Simulation summary

compound & symmetry & case & method & remark & result \\
\hline
α-quartz SiO2 & P3221 & hafnium-vacancy pair (Hf_Si–v_O), charge -1, spin 1/2, about C1 symmetry, nucleus: O with 1 Si at 1.58 Å and 1 Hf at 1.97 Å, 1.97 Å from the atom with the most spin & r2SCAN on HSE06 geometries & a lower, rearranged state exists & C_Q(¹⁷O) -2.25 MHz; ∫(ρ↑ − ρ↓) dV over the atom's Voronoi cell 0.048 electrons \\
hydroxylated m-HfO2(-111) with terminal and bridging OH coverages of 2.3 and 2.3 nm⁻² & - & I atom (bonded to Hf) of intact adsorbed HfI4, surface coverage 0.76 nm⁻² & PBEsol ΔSCF on r2SCAN+rVV10 geometries & not checked against measurements; at best metastable, as a reacted form is lower; a bond of the surface opens & ΔBE(I 3d5/2) vs. I bonded to Hf in HfI4(g) -1.52 eV \\
amorphous InGaZnO4 (cooled at 270 K/ps) & - & O atom (bonded to 2 In and 1 Zn at 1.91 to 2.10 Å), defect-free, quenched sample 3 & LAK on r2SCAN geometries & such values missed their lab check; a learned potential made the glass & C_Q(¹⁷O) 5.03 MHz \\
Ru(0001), with a quarter layer of O in hcp hollows (2×2) & - & F atom (bonded to Ru of the surface; one of 2 alike) of reacted F2 (split into 2 × F (on Ru)), coverage 0.99 per nm² & r2SCAN ΔSCF on r2SCAN+rVV10 geometries & its lab check passed, but had no case like this; other products may be lower & F 1s core-level binding energy relative to E_F (calibrated against one experimental peak) 681.96 eV \\
Si & - & gold-silicon pair (Au_Si–Si_i), charge -1, C3v symmetry, atom: the defect's Si, with 1 Au and 9 Si as neighbours & DFT-r2SCAN & - & on-site force constant along the stiffest axis (all other atoms fixed) 15.4 eV/Å²; on-site force constant along the intermediate principal axis (all other atoms fixed) 6.51 eV/Å²; on-site force constant along the softest direction (all other atoms fixed) 6.50 eV/Å² \\